* V2Sc2SiGe in I4mm, No. 107: DFT (r2SCAN) E_f -0.6 eV per atom